peracetic acid oxidation of the Ge–Ge bond of the Ge model cluster GeF₃–GeH₃ in water, 3 more waters included explicitly, 1 mol dm⁻³ etchant, oxidation proceeds stepwise; ωB97M-V/SMD//B3LYP-D4 (remark: this method missed its lab check; the change with temperature is unreliable; B3LYP-D4 and ωB97M-V disagree, so the saddle may be misplaced; ωB97M-V's barriers for Ge and SiGe are far above those from measured etch rates); free energy of activation ΔG_act (80 °C, max. rise from reactants or any prior minimum): 87.2 kJ mol⁻¹; common logarithm of the transition-state theory (TST) rate per bond per second in 1 molar etchant at 80 °C: 0.0
the aqueous cleavage of the Si-N bond of Si(NHSiH3)3-NH2 (a cluster model of silicon nitride) by H2F3⁻, 3 further explicit waters, etchant at 1 mol/L, associative path; ωB97M-V/SMD//B3LYP-D4 (remark: this method missed its lab check; the change with temperature is unreliable; ωB97M-V's Si-N barriers are far below those from measured etch rates); free energy of activation ΔG_act (80 °C, max. rise from reactants or any prior minimum): 30.2 kJ mol⁻¹; common logarithm of the transition-state theory (TST) rate per bond per second in 1 molar etchant at 80 °C: 8.4
oxidation of the Si–Ge bond in the SiGe cluster model SiH₂F-GeH₃ by H₂O₂ in aqueous solution, 3 more waters included explicitly, 1 mol dm⁻³ etchant, oxidation proceeds stepwise; ωB97M-V/SMD//B3LYP-D4 (remark: this method missed its lab check; the change with temperature is unreliable; ωB97M-V's barriers for Ge and SiGe are far above those from measured etch rates); free energy of activation ΔG_act (80 °C, max. rise from reactants or any prior minimum): 96.3 kJ mol⁻¹; common logarithm of the transition-state theory (TST) rate per bond per second in 1 molar etchant at 80 °C: -1.4
HCl attack on a GeCl₂(OH)-OGeH₃ cluster representing GeO₂ with Ge–O bond rupture in aqueous medium, 3 additional explicit water molecules, 1 M preassociated etchant, associative pathway; ωB97M-V/SMD//B3LYP-D4 (remark: this method missed its lab check; the change with temperature is unreliable); free energy of activation ΔG_act (80 °C, max. rise from reactants or any prior minimum): 47.5 kJ mol⁻¹; log10 of the Eyring rate constant per bond (s⁻¹) at 80 °C and 1 M preassociated etchant: 5.8
HCl attack on a GeH₂(SiH₃)-OH cluster representing SiGe with Ge–O bond rupture in aqueous medium, 3 additional explicit water molecules, 1 M preassociated etchant, associative pathway; ωB97M-V/SMD//B3LYP-D4 (remark: this method missed its lab check; the change with temperature is unreliable); free energy of activation ΔG_act (80 °C, max. rise from reactants or any prior minimum): 33.1 kJ mol⁻¹; log10 of the Eyring rate constant per bond (s⁻¹) at 80 °C and 1 M preassociated etchant: 8.0
reaction of Si(SiH₃)F₂-SiH₃ with H₂O₂/HCl in water (Si-Si bond oxidation, silicon cluster model), 3 additional explicit water molecules, 1 M preassociated etchant, stepwise oxidation; ωB97M-V/SMD//B3LYP-D4 (remark: this method missed its lab check; the change with temperature is unreliable); free energy of activation ΔG_act (80 °C, max. rise from reactants or any prior minimum): 87.1 kJ mol⁻¹; log10 of the Eyring rate constant per bond (s⁻¹) at 80 °C and 1 M preassociated etchant: 0.0
the aqueous cleavage of the Si-O bond of SiH(OH)2-OSiH3 (a cluster model of hydrogen silsesquioxane) by HF2⁻, 3 further explicit waters, etchant at 1 mol/L, associative path; ωB97M-V/SMD//B3LYP-D4 (remark: this method missed its lab check; the change with temperature is unreliable); free energy of activation ΔG_act (80 °C, max. rise from reactants or any prior minimum): 46.9 kJ mol⁻¹; common logarithm of the transition-state theory (TST) rate per bond per second in 1 molar etchant at 80 °C: 5.9
aqueous cleavage of the Si-O bond of Si(CH3)3-OSi(OH)3 (a cluster model of a silylated oxide or low-k film) by F⁻, 1 M etchant, 3 more waters treated explicitly, associative channel; ωB97M-V/SMD//B3LYP-D4 (remark: this method missed its lab check; the change with temperature is unreliable); free energy of activation ΔG_act (80 °C, max. rise from reactants or any prior minimum): 100.3 kJ mol⁻¹; common logarithm of the transition-state theory (TST) rate per bond per second in 1 molar etchant at 80 °C: -2.0
aqueous Ge-Si oxidation by CH3CO3H (SiGe cluster model: GeH(SiH₃)(OH)-SiH₃), 3 more waters included explicitly, 1 mol dm⁻³ etchant, oxidation proceeds stepwise; ωB97M-V/SMD//B3LYP-D4 (remark: this method missed its lab check; the change with temperature is unreliable; ωB97M-V's barriers for Ge and SiGe are far above those from measured etch rates); free energy of activation ΔG_act (80 °C, max. rise from reactants or any prior minimum): 87.6 kJ mol⁻¹; common logarithm of the transition-state theory (TST) rate per bond per second in 1 molar etchant at 80 °C: -0.1
H₃PO₄ attack on a TaO(OH)₂-OTaO(OH)₂ cluster representing Ta₂O₅ with Ta–O bond rupture in aqueous medium, 3 additional explicit H₂O, etchant at 1 mol L⁻¹, path starting with binding of the new group at the metal center; ωB97M-V/SMD//B3LYP-D4 (remark: this method missed its lab check; the change with temperature is unreliable; the metal has fewer neighbors than in many solids, so may react far more easily than its film; the metal may hold too few waters; ωB97M-V's barriers on metals are below measured ones; forms with a further bridge, which can be much lower, were left out); ΔG‡(80 °C, largest rise from reactants or any earlier minimum, incl. off-path): 57.8 kJ mol⁻¹; common logarithm of the transition-state theory (TST) rate per bond per second in 1 molar etchant at 80 °C: 4.3; ΔG‡(160 °C, largest rise from reactants or any earlier minimum, incl. off-path): 59.6 kJ mol⁻¹; common logarithm of the transition-state theory (TST) rate per bond per second in 1 molar etchant at 160 °C: 5.8
reaction in water in which HO₂⁻ retains its O–O bond while cleaving the Si–O bond of a SiF₃-OSiH₃ cluster used to model SiO₂, 1 M etchant, 3 more waters treated explicitly, associative channel; ωB97M-V/SMD//B3LYP-D4 (remark: this method missed its lab check; the change with temperature is unreliable); ΔG‡(80 °C, largest rise from reactants or any earlier minimum, incl. off-path): 64.3 kJ mol⁻¹; common logarithm of the transition-state theory (TST) rate per bond per second in 1 molar etchant at 80 °C: 3.4
the aqueous cleavage of the Si-O bond of Si(OH)3-OSi(OH)3 (a cluster model of SiO2) by OH⁻, 2 further explicit waters, etchant at 1 mol/L, associative path; ωB97M-V/SMD//B3LYP-D4 (remark: this method missed its lab check; the change with temperature is unreliable); free energy of activation ΔG_act (80 °C, max. rise from reactants or any prior minimum): 45.1 kJ mol⁻¹; common logarithm of the transition-state theory (TST) rate per bond per second in 1 molar etchant at 80 °C: 6.2
aqueous cleavage of the Si-O bond of Si(CH2CH2CF3)(OH)2-OSiH3 (a cluster model of a low-k film or a silane's monolayer) by F⁻, 1 M etchant, 3 more waters treated explicitly, associative channel; ωB97M-V/SMD//B3LYP-D4 (remark: this method missed its lab check; the change with temperature is unreliable); free energy of activation ΔG_act (80 °C, max. rise from reactants or any prior minimum): 77.1 kJ mol⁻¹; common logarithm of the transition-state theory (TST) rate per bond per second in 1 molar etchant at 80 °C: 1.5
rupture of the Si–N bond of Si(OH)₃-NH₂ (a molecular model of silicon nitride) by the OH⁻ anion together with the N(CH₃)₄⁺ cation in water, 3 additional explicit water molecules, 1 M preassociated etchant, associative pathway; ωB97M-V/SMD//B3LYP-D4 (remark: this method missed its lab check; the change with temperature is unreliable; ωB97M-V's Si-N barriers are far below those from measured etch rates); free energy of activation ΔG_act (80 °C, max. rise from reactants or any prior minimum): 49.8 kJ mol⁻¹; log10 of the Eyring rate constant per bond (s⁻¹) at 80 °C and 1 M preassociated etchant: 5.5
SiO₂ etching by aqueous OH⁻ plus N(CH₃)₄⁺ (cluster Si(OH)₃-OSi(OH)₃, Si-O bond broken), 3 additional explicit water molecules, 1 M preassociated etchant, associative pathway; ωB97M-V/SMD//B3LYP-D4 (remark: this method missed its lab check; the change with temperature is unreliable); free energy of activation ΔG_act (80 °C, max. rise from reactants or any prior minimum): 60.1 kJ mol⁻¹; log10 of the Eyring rate constant per bond (s⁻¹) at 80 °C and 1 M preassociated etchant: 4.0
the aqueous cleavage of the Si-Ge bond of Si(GeH3)(OH)2-GeH3 (a cluster model of SiGe) by H2F3⁻, 3 further explicit waters, etchant at 1 mol/L, associative path; ωB97M-V/SMD//B3LYP-D4 (remark: this method missed its lab check; the change with temperature is unreliable; ωB97M-V's barriers for Ge and SiGe are far above those from measured etch rates); free energy of activation ΔG_act (80 °C, max. rise from reactants or any prior minimum): 53.6 kJ mol⁻¹; common logarithm of the transition-state theory (TST) rate per bond per second in 1 molar etchant at 80 °C: 4.9
SiH(GeH₃)(SiH₃)-GeH₃ + HO₂⁻ reaction in aqueous solution (Si–Ge bond oxidation, SiGe cluster model), 3 more waters included explicitly, 1 mol dm⁻³ etchant, oxidation proceeds stepwise; ωB97M-V/SMD//B3LYP-D4 (remark: this method missed its lab check; the change with temperature is unreliable; ωB97M-V's barriers for Ge and SiGe are far above those from measured etch rates); free energy of activation ΔG_act (80 °C, max. rise from reactants or any prior minimum): 62.2 kJ mol⁻¹; common logarithm of the transition-state theory (TST) rate per bond per second in 1 molar etchant at 80 °C: 3.7
solution-phase Si-Si bond oxidation of SiH₂(OH)-SiF₃ (Si cluster model, oxidizer: H₂O₂, solvent: water), 3 more waters included explicitly, 1 mol dm⁻³ etchant, oxidation proceeds stepwise; ωB97M-V/SMD//B3LYP-D4 (remark: this method missed its lab check; the change with temperature is unreliable); free energy of activation ΔG_act (80 °C, max. rise from reactants or any prior minimum): 62.1 kJ mol⁻¹; common logarithm of the transition-state theory (TST) rate per bond per second in 1 molar etchant at 80 °C: 3.7
aqueous cleavage of the Si-O bond of Si(C3H7)(OH)2-OSiH3 (a cluster model of a low-k film or a silane's monolayer) by HF2⁻, 1 M etchant, 3 more waters treated explicitly, associative channel; ωB97M-V/SMD//B3LYP-D4 (remark: this method missed its lab check; the change with temperature is unreliable; a lower path may exist); free energy of activation ΔG_act (80 °C, max. rise from reactants or any prior minimum): 74.1 kJ mol⁻¹; common logarithm of the transition-state theory (TST) rate per bond per second in 1 molar etchant at 80 °C: 1.9
NH₃ attack on a Zr(OH)₃-OZr(OH)₃ cluster representing ZrO₂ with Zr–O bond rupture in aqueous medium, 3 additional explicit H₂O, etchant at 1 mol L⁻¹, path starting with binding of the new group at the metal center; ωB97M-V/SMD//B3LYP-D4 (remark: this method missed its lab check; the change with temperature is unreliable; the metal has fewer neighbors than in many solids, so may react far more easily than its film; the metal may hold too few waters; ωB97M-V's barriers on metals are below measured ones; forms with a further bridge, which can be much lower, were left out); free energy of activation ΔG_act (80 °C, max. rise from reactants or any prior minimum): 68.0 kJ mol⁻¹; common logarithm of the transition-state theory (TST) rate per bond per second in 1 molar etchant at 80 °C: 2.8
OH⁻-mediated Ga–As bond scission in the GaAs model cluster Ga(OH)₂(H₂O)-AsH₂ in water, 4 additional explicit water molecules, 1 M etchant, hydrolysis; ωB97M-V/SMD//B3LYP-D4 (remark: this method missed its lab check; the change with temperature is unreliable; rough, as its top isn't a saddle; the metal has fewer neighbors than in many solids, so may react far more easily than its film; the metal may hold too few waters; ωB97M-V's barriers on metals are below measured ones); free energy of activation ΔG_act (80 °C, max. rise from reactants or any prior minimum): 81.5 kJ mol⁻¹; common logarithm of the transition-state theory (TST) rate per bond per second in 1 molar etchant at 80 °C: 0.8
aqueous cleavage of the Si-Si bond of SiF-Si across the dimer of a nine-atom cage cut from Si(100) and capped with H (a cluster model of silicon) by HF, 1 M etchant, 3 more waters treated explicitly, associative channel; ωB97M-V/SMD//B3LYP-D4 (remark: this method missed its lab check; the change with temperature is unreliable); free energy of activation ΔG_act (80 °C, max. rise from reactants or any prior minimum): 76.3 kJ mol⁻¹; common logarithm of the transition-state theory (TST) rate per bond per second in 1 molar etchant at 80 °C: 1.6
Si-H bond breaking by aqueous OH⁻ etchant on silicon (Si(SiH₃)₂(OH)-H cluster model), 1 M etchant, 3 more waters treated explicitly, associative channel; ωB97M-V/SMD//B3LYP-D4 (remark: this method missed its lab check; the change with temperature is unreliable); free energy of activation ΔG_act (80 °C, max. rise from reactants or any prior minimum): 54.2 kJ mol⁻¹; common logarithm of the transition-state theory (TST) rate per bond per second in 1 molar etchant at 80 °C: 4.8
Si–Cl bond-breaking reaction of SiH(SiH₃)₂–Cl, a cluster model for Si following halogen-based etching, with OH⁻(aq), 3 extra explicit H2O, [etchant] = 1 M, direct route, no adduct; ωB97M-V/SMD//B3LYP-D4 (remark: this method missed its lab check; the change with temperature is unreliable; rough, as its top isn't a saddle); free energy of activation ΔG_act (80 °C, max. rise from reactants or any prior minimum): 46.0 kJ mol⁻¹; common logarithm of the transition-state theory (TST) rate per bond per second in 1 molar etchant at 80 °C: 6.1